perovskite-type SrTiO3 in which lanthanum replaces 1 of the strontium atoms and aluminum replaces 1 of the titanium atoms in 4 formula units, lowest-energy configuration found, (001) film under -2% biaxial strain, space group P2 by PBEsol (remark: not checked against measurements; for one orientation of the dopants) -> strain energy relative to the unstrained cell 31.7 meV per formula unit, average in-plane stress (tensile positive) -5.6 GPa
rutile TiO2 with 2 Al for Ti and 1 O vacancy in 16 formula units, lowest arrangement found, (101) film clamped to the lattice of SnO2, space group P1 by LDA (remark: not checked against measurements; the rutile cell can't hold a distortion that may lower it; for one orientation of the dopants) -> strain energy relative to the unstrained cell 139.4 meV per formula unit, average in-plane stress (tensile positive) 12.6 GPa, film in-plane strain set through the basal cell parameter (positive in tension) 4.15 %, in-plane strain imposed via lattice parameter c (positive = tensile) 9.60 %